{"compound": "TiCl4 on aminated monoclinic-phase HfO2(001), 3.8 μ₂-NH2 and 3.8 μ₂-OH per nm²", "system": "coverage 0.95 per nm², intact", "method": "ωB97M-V//r²SCAN+rVV10", "remark": "not checked against measurements; the surface is metastable, as it has a lower form", "adsorption energy (negative if bound) [eV]": -2.04}
{"compound": "H2S adsorbed on amorphous Al2O3 with 7.2 F per nm²", "system": "coverage 0.90 per nm², intact", "method": "rev-vdW-DF2//r²SCAN+rVV10", "remark": "not checked against measurements; one small patch, and a learned potential made the glass; the surface is metastable, as it has a lower form; a bond of the surface opens", "adsorption energy (negative if bound) [eV]": -0.86}
{"compound": "NH3 adsorbed on bare NiAl(110)", "system": "coverage 1.08 per nm², intact", "method": "vdW-DF2", "remark": "the same calculation in r2SCAN+rVV10 missed its lab check", "adsorption energy (negative if bound) [eV]": -0.64}
{"compound": "cyclohexene adsorbed on bare Cu(111)", "system": "coverage 1.14 per nm², intact", "method": "rev-vdW-DF2", "remark": "the same calculation in r2SCAN+rVV10 missed its lab check", "adsorption energy (negative if bound) [eV]": -0.61}
{"compound": "TiCl4 adsorbed on the clean Ru(10-10) surface", "system": "coverage 1.09 per nm², intact", "method": "r²SCAN+rVV10", "remark": "this method missed its lab check", "adsorption energy (negative if bound) [eV]": -4.72}
{"compound": "adsorbed H2O on Si(111):Cl with every surface Si site bearing one Cl", "system": "coverage 0.87 per nm², intact", "method": "HSE06-D3//r²SCAN+rVV10", "remark": "not checked against measurements", "adsorption energy (negative if bound) [eV]": -0.12}
{"compound": "MgCp2 adsorbed on Ge(100)-(2×1), with one H on each dimer atom", "system": "coverage 0.78 per nm², intact", "method": "ωB97M-V//r²SCAN+rVV10", "remark": "not checked against measurements", "adsorption energy (negative if bound) [eV]": -0.62}
{"compound": "Zr(NMe2)4 adsorbed on hydroxylated hexagonal La2O3(0001), with 10.0 OH per nm²", "system": "coverage 0.83 per nm², intact", "method": "RPBE-D3//r²SCAN+rVV10", "remark": "not checked against measurements; one of several forms of this termination; the surface is metastable, as it has a lower form", "adsorption energy (negative if bound) [eV]": -1.97}
{"compound": "NH2 adsorbed at the fluorinated (-111) face of monoclinic ZrO2, 18.0 F per square nanometre", "system": "coverage 0.75 per nm², intact", "method": "RPBE-D3//r²SCAN+rVV10", "remark": "not checked against measurements; the surface is metastable, as it has a lower form", "adsorption energy (negative if bound) [eV]": -0.75}
{"compound": "RuO4 adsorbed on amorphous SiO2 with 4.1 F per nm²", "system": "coverage 0.69 per nm², intact", "method": "HSE06-D3//r²SCAN+rVV10", "remark": "not checked against measurements; one small patch, and a learned potential made the glass; the surface is metastable, as it has a lower form", "adsorption energy (negative if bound) [eV]": -0.61}
{"compound": "NH3 on β-Si3N4(0001) (6.0 F/nm², 6.0 NH/nm²)", "system": "coverage 0.67 per nm², intact", "method": "RPA+rSE@PBEsol//r²SCAN+rVV10", "remark": "not checked against measurements", "adsorption energy (negative if bound) [eV]": -0.41}
{"compound": "SiF4 adsorbed on Mo(111)", "method": "rev-vdW-DF2", "remark": "this method missed its lab check", "adsorption energy (negative if bound) [eV]": -0.32, "formation energy (against HF(g), SiH4(g) and H2(g)) [eV]": -5.47}
{"compound": "N2H4 adsorbed on the (111) face of iridium with an existing adlayer of 3.1 acac/nm²", "system": "1.61 nm² cell, acac: acetylacetonate", "method": "RPBE//rev-vdW-DF2", "remark": "the same calculation in rev-vdW-DF2 missed its lab check on clean surfaces; the layer rearranges into a higher form than its reference, and a lower one may exist; the layer has a lower arrangement that the search missed; the search may have missed a lower arrangement of the layer", "adsorption energy (negative if bound) [eV]": 0.04}
{"compound": "CoF2 adsorbed on the Co(0001) surface", "method": "rev-vdW-DF2", "remark": "this method missed its lab check", "adsorption energy (negative if bound) [eV]": -2.77, "formation energy (against Co(s), HF(g) and H2(g)) [eV]": -0.30}
{"compound": "O2 on free-standing monolayer MoS2 with 1/16 of the top-layer S atoms removed", "system": "coverage 0.72 per nm², intact", "method": "r²SCAN+rVV10", "remark": "not checked against measurements", "adsorption energy (negative if bound) [eV]": -2.21}
{"compound": "CH3Cl adsorbed on the Ni(111) surface", "method": "rev-vdW-DF2", "remark": "this method missed its lab check", "adsorption energy (negative if bound) [eV]": -0.48, "formation energy (against CH4(g), HCl(g) and H2(g)) [eV]": 0.36}
{"compound": "CH3CH2SH on clean Al(111)", "system": "coverage 0.91 per nm², intact", "method": "r²SCAN+rVV10", "remark": "this method missed its lab check", "adsorption energy (negative if bound) [eV]": -0.56}
{"compound": "MoOCl4 adsorbed on hydroxylated anatase TiO2(001), with 4.7 terminal OH per nm²", "system": "coverage 0.78 per nm², intact", "method": "HSE06-D3//r²SCAN+rVV10", "remark": "not checked against measurements; the real surface's reconstruction is left out", "adsorption energy (negative if bound) [eV]": -1.31}
{"compound": "CH3F adsorbed on TiN(100) exposing both N and Ti atoms", "method": "rev-vdW-DF2", "remark": "this method missed its lab check", "adsorption energy (negative if bound) [eV]": -0.38, "formation energy (against CH4(g), HF(g) and H2(g)) [eV]": 0.73}
{"compound": "acetic acid adsorbed on a free sheet of graphene", "system": "coverage 0.77 per nm², intact", "method": "rev-vdW-DF2//r²SCAN+rVV10", "adsorption energy (negative if bound) [eV]": -0.30}